When Cu3CSe (Amm2) (-0.8% uniaxial strain along [010]) is calculated with DFT-PBE, the density of electronic states g(E) within roughly 0.2 eV on either side of the Fermi level is 0.496 states/eV per atom, the strain energy is 0.098 meV per atom and the applied uniaxial stress (σ > 0 for tension) is -0.345 GPa.
When Ge (P6<sub>3</sub>/mmc) is calculated with DFT-PBE, the density of electronic states g(E) within roughly 0.2 eV on either side of the Fermi level is 0.454 states/eV per atom.
When rock-salt ScN (Fm-3m) is calculated with WC, the density of electronic states g(E) within roughly 0.2 eV on either side of the Fermi level is 0.027 states/eV per atom.
We ran DFT-PBEsol on LaIr<sub>2</sub> (Fd-3m) (+1.2% uniaxial deformation along [110]) (remark: doubtful) and found that its density of electronic states g(E) within roughly 0.2 eV on either side of the Fermi level is 0.545 states/eV per atom.
We ran DFT-PBE on Al2CS (R-3m) (-1% uniaxial strain along [1-100]) and found that its density of electronic states g(E) within roughly 0.2 eV on either side of the Fermi level is 0.038 states/eV per atom, its strain energy is 1.311 meV per atom and its applied uniaxial stress (σ > 0 for tension) is -3.390 GPa.
When ThCr2Si2-type LaCo<sub>2</sub>Si<sub>2</sub> is calculated with WC, the density of electronic states g(E) within roughly 0.2 eV on either side of the Fermi level is 0.803 states/eV per atom.
When PtAl<sub>3</sub> (R-3m) is calculated with DFT-PBEsol, the density of electronic states g(E) within roughly 0.2 eV on either side of the Fermi level is 0.293 states/eV per atom and the average v<sub>F</sub> is 7.069 10⁵ m/s.
When Heusler Co2MnTi (Fm-3m) is calculated with LDA (VWN), the density of electronic states g(E) within roughly 0.2 eV on either side of the Fermi level is 0.530 states/eV per atom, the average v<sub>F</sub> is 2.651 10⁵ m/s, the near-E<sub>F</sub> spin polarization is 46.29 % and the largest local magnetic moment (spin contribution) is 2.960 Bohr magnetons.
We ran MS2 on ZrWC (P3m1) (-2.25% biaxial strain in the (11-20) plane) and found that its density of electronic states g(E) within roughly 0.2 eV on either side of the Fermi level is 0.473 states/eV per atom and its average v<sub>F</sub> is 2.344 10⁵ m/s.
We ran PBE+SOC on D022 TaAl<sub>3</sub> (I4/mmm) and found that its density of electronic states g(E) within roughly 0.2 eV on either side of the Fermi level is 0.149 states/eV per atom.
When GdPt<sub>4</sub>In (F-43m) (-0.75% (001) biaxial strain) is calculated with DFT-PBEsol, the density of electronic states g(E) within roughly 0.2 eV on either side of the Fermi level is 0.567 states/eV per atom, the near-E<sub>F</sub> spin polarization is -1.37 %, the largest local magnetic moment (spin contribution) is 6.915 Bohr magnetons, the strain energy is 1.378 meV per atom and the mean in-plane stress σ<sub>∥</sub> (positive = tensile) is -1.670 GPa.
We ran revPBE on NiMn<sub>2</sub>Zn (P4/mmm) and found that its density of electronic states g(E) within roughly 0.2 eV on either side of the Fermi level is 0.555 states/eV per atom, its average v<sub>F</sub> is 3.577 10⁵ m/s, its near-E<sub>F</sub> spin polarization is -19.73 % and its largest local magnetic moment (spin contribution) is 3.453 Bohr magnetons.